Calculated properties

formula	space group	theory	result
Tc2O3Br4	C2/m	r²SCAN+rVV10	plasma frequency 2.63 eV; root-mean-square Fermi velocity 7.35 ×10⁵ m/s; resistivity–mean free path product (ρλ) 52.2 ×10⁻¹⁶ Ω m²; ω_p,min 0.05 eV; Drude plasma energy (maximum over directions) 4.55 eV; ρλ along the most favorable axis 17.4 ×10⁻¹⁶ Ω m²
Ca3Zn4Sn4	Immm	DFT (r2SCAN)	plasma frequency 2.59 eV; root-mean-square Fermi velocity 6.20 ×10⁵ m/s; resistivity–mean free path product (ρλ) 50.5 ×10⁻¹⁶ Ω m²; ω_p,min 1.81 eV; Drude plasma energy (maximum over directions) 3.67 eV; ρλ along the most favorable axis 27.6 ×10⁻¹⁶ Ω m²
TaTe3	P2_1/m	r²SCAN+rVV10	plasma frequency 1.66 eV; root-mean-square Fermi velocity 3.96 ×10⁵ m/s; resistivity–mean free path product (ρλ) 72.5 ×10⁻¹⁶ Ω m²; ω_p,min 0.61 eV; Drude plasma energy (maximum over directions) 2.66 eV; ρλ along the most favorable axis 28.4 ×10⁻¹⁶ Ω m²
La4FeSn	Immm	DFT (r2SCAN)	plasma frequency 1.89 eV; root-mean-square Fermi velocity 2.25 ×10⁵ m/s; resistivity–mean free path product (ρλ) 33.1 ×10⁻¹⁶ Ω m²; ω_p,min 1.82 eV; Drude plasma energy (maximum over directions) 2.00 eV; ρλ along the most favorable axis 29.6 ×10⁻¹⁶ Ω m²
YPtSn2	P4/nmm	DFT (r2SCAN)	plasma frequency 4.78 eV; root-mean-square Fermi velocity 8.58 ×10⁵ m/s; resistivity–mean free path product (ρλ) 19.5 ×10⁻¹⁶ Ω m²; ω_p,min 1.02 eV; Drude plasma energy (maximum over directions) 5.81 eV; ρλ along the most favorable axis 13.2 ×10⁻¹⁶ Ω m²
Fe3Pt2	Fdd2	DFT (r2SCAN)	plasma frequency 4.59 eV; root-mean-square Fermi velocity 5.01 ×10⁵ m/s; resistivity–mean free path product (ρλ) 16.7 ×10⁻¹⁶ Ω m²; ω_p,min 4.25 eV; Drude plasma energy (maximum over directions) 5.08 eV; ρλ along the most favorable axis 12.7 ×10⁻¹⁶ Ω m²
MgPtCuAl	F-43m	DFT (r2SCAN)	plasma frequency 8.07 eV; root-mean-square Fermi velocity 11.4 ×10⁵ m/s; resistivity–mean free path product (ρλ) 8.64 ×10⁻¹⁶ Ω m²
BaCuAs2	Cmcm	DFT (r2SCAN)	plasma frequency 4.72 eV; root-mean-square Fermi velocity 8.32 ×10⁵ m/s; resistivity–mean free path product (ρλ) 19.4 ×10⁻¹⁶ Ω m²; ω_p,min 1.04 eV; Drude plasma energy (maximum over directions) 6.30 eV; ρλ along the most favorable axis 11.0 ×10⁻¹⁶ Ω m²